At the r2SCAN+rVV10 level, an InSbS3(001) slab (Pnma) (S-terminated, with Sb beneath) shows a surface energy of 0.21 J/m2.
According to DFT (r2SCAN), a D023 MnPd3(101) slab (I4/mmm) (terminated by half a layer of Pd, with Mn, Pd and Pd beneath) has a surface energy of 1.81 J/m2.
According to r2SCAN+U, an AlWO4(20-1) slab (C2/m) (O-terminated, with O and Al beneath) has a surface energy of 1.19 J/m2.
According to DFT (r2SCAN), a Na2S2O6·2H2O(011) slab (Pnma) (O-terminated, with O and Na beneath) has a surface energy of 0.30 J/m2.
According to DFT (r2SCAN), a MoCo2B4(112) slab (Immm) (B-terminated, with CoB beneath) has a surface energy of 2.07 J/m2.
According to DFT (r2SCAN), a BaCu(PO4)F(010) slab (P2_12_12_1) (terminated by half a layer of O, with half a layer of O, Cu, O, P, F, BaO, BaO, F, P, O, Cu, 2 O, 2 O and Cu beneath) has a surface energy of 0.70 J/m2.
According to DFT (r2SCAN), a Ca5Pd2(100) slab (C2/c) (Ca-terminated, with Pd beneath) has a surface energy of 0.59 J/m2.
At the DFT (r2SCAN) level, an Ag6SbF12(0001) slab (R-3) (terminated by 3 F, with 3 F and 3 Ag beneath) shows a surface energy of 0.18 J/m2.
According to r2SCAN+rVV10, the (10-1) surface of BiSnBS4 (P21) (ending in SnS over 2 S) has a surface energy of 0.20 J/m2.
According to DFT (r2SCAN), an ordered W0.75Mo0.25(110) slab (P4/mmm) (terminated by half a layer of WMo, with 2 W beneath) has a surface energy of 3.85 J/m2.
At the DFT (r2SCAN) level, a Sr2P4O12·6H2O(100) slab (P-1) (Sr-terminated, with O beneath) shows a surface energy of 0.39 J/m2.
At the DFT (r2SCAN) level, a ScAg4(110) slab (I4/m) (Ag-terminated, with Ag and Sc beneath) shows a surface energy of 1.34 J/m2.
At the r2SCAN+rVV10 level, a K4HgAs2(10-11) slab (R-3m) (K-terminated, with K and As beneath) shows a surface energy of 0.26 J/m2.
According to r2SCAN+rVV10, a SnSbBS4(001) slab (P2_1) (SbS-terminated, with BS beneath) has a surface energy of 0.18 J/m2.
According to r2SCAN+U, the (001) surface of Na3Fe(CO3)(PO4) (P21/m) (ending in NaO over C and O) has a surface energy of 0.68 J/m2.
According to DFT (r2SCAN), a Sr2CuGaO3S(100) slab (P4/nmm) (Sr2CuGaO3S-terminated, with Sr2CuGaO3S beneath) has a surface energy of 1.00 J/m2.
At the DFT (r2SCAN) level, the (11-20) surface of Bi6WO12 (R-3) (ending in Bi over O and BiO) shows a surface energy of 0.27 J/m2.
At the DFT (r2SCAN) level, the (010) facet of SrP2O6 (strontium metaphosphate) (P2_1/c) (O-terminated, with PO, O, O and P beneath) shows a surface energy of 0.65 J/m2.
According to r2SCAN+rVV10, an ordered MgTe0.25Se0.75(11-20) slab (R3m) (Mg4TeSe3-terminated, with Mg4TeSe3 beneath) has a surface energy of 0.54 J/m2.
According to DFT (r2SCAN), the (10-10) surface of SrAl12O19 (P63/mmc) (ending in Sr (out of SrAl6O2) over O, half a plane of O, Al6O2 (out of SrAl6O2) and 2 O) has a surface energy of 2.03 J/m2.
According to DFT (r2SCAN), a Ba2LuSbO6(111) slab (Fm-3m) (terminated by half a layer of Lu, with BaO3 beneath) has a surface energy of 1.73 J/m2.
At the r2SCAN+rVV10 level, an ordered Hg0.5Zn0.5Te(112) slab (P-4m2) (Te-terminated, with HgZn beneath) shows a surface energy of 0.33 J/m2.
According to DFT (r2SCAN), a CaCu2O3(100) slab (Pmmn) (CaCu2O3-terminated, with CaCu2O3 beneath) has a surface energy of 0.88 J/m2.
At the DFT (r2SCAN) level, the (110) surface of In2S3 (I41/amd) (ending in half a plane of In over In3S6) shows a surface energy of 0.40 J/m2.
At the DFT (r2SCAN) level, a Ce2NiGa10(107) slab (I4/mmm) (Ga-terminated, with 2 Ga beneath) shows a surface energy of 0.92 J/m2.
According to DFT (r2SCAN), the (100) surface of MgRu2Ga2 (P4/mbm) (ending in half a plane of Mg over Ga) has a surface energy of 1.49 J/m2.
According to DFT (r2SCAN), an ErNiSn(101) slab (Pnma) (Er-terminated, with ErNiSn beneath) has a surface energy of 1.19 J/m2.
According to DFT (r2SCAN), the (100) surface of Ba3In2(PO4)4 (P21/c) (ending in O (out of PO) over O, P (out of PO) and O) has a surface energy of 1.03 J/m2.
According to DFT (r2SCAN), the (11-1) surface of LaCO (C2/m) (ending in O over C) has a surface energy of 0.61 J/m2.
According to r2SCAN+rVV10, a Zn(NO3)2·2H2O(100) slab (P2_1/c) (O-terminated, with H beneath) has a surface energy of 0.27 J/m2.
According to r2SCAN+rVV10, the (0001) surface of 1T-ZrTe2 (P-3m1) (ending in Te over Zr) has a surface energy of 0.18 J/m2.
At the DFT (r2SCAN) level, a La2BiO2(001) slab (I4/mmm) (terminated by half a layer of Bi, with La beneath) shows a surface energy of 0.99 J/m2.